InGaZnO4 in the amorphous state, In atom (bonded to 5 O at 2.06 to 2.24 Å), quenched, defect-free, sample ID 5 by LAK on r2SCAN geometries (remark: such values missed their lab check, which had only other elements; a learned potential made the glass) => ¹¹⁵In NMR quadrupolar coupling parameter C_Q 314 MHz